learned potential, on a structure that it relaxed and DFT didn't predicts that a tetragonal Ti₃Cu₄(110) slab (space group No. 139) (slab: large) has a MLIP adsorption energy of F (MLIP-relaxed structure, no DFT relaxation) of -2.178 eV. learned potential, on a structure that it relaxed and DFT didn't gives an orthorhombic Fe₂CoB₂(111) slab (space group No. 65) (slab: large) a MLIP adsorption energy of F (MLIP-relaxed structure, no DFT relaxation) of -0.686 eV. learned potential, on a structure that it relaxed and DFT didn't predicts that a cubic MnCu₃(111) slab (space group No. 221) (slab: large) has a MLIP adsorption energy of F (MLIP-relaxed structure, no DFT relaxation) of -0.64 eV.